DFT results

amorphous phase of InGaZnO4 (3 K/ps quench), O atom (bonded to 2 In, 1 Ga and 1 Zn; 3.19 Å from the defect) at interstitial H (charge +1; as a hydroxyl; nearest metals Ga at 2.3 Å, Ga at 2.4 Å, In at 2.6 Å, Ga at 3.0 Å and Ga at 3.0 Å) by r²SCAN (remark: such values missed their lab check; a learned potential made the glass) -> quadrupole coupling C_Q of ¹⁷O 2.97 MHz, field-gradient asymmetry η 0.73